When CaCrO₇P₂ [P-1] (temperature: 600) is calculated with Boltzmann equation in PET-OMat, on a structure that the potential relaxed and DFT didn't, the mean width of the phonons, as a share of their frequency, at 600 K by the Boltzmann equation in a learned potential is 10.48 %.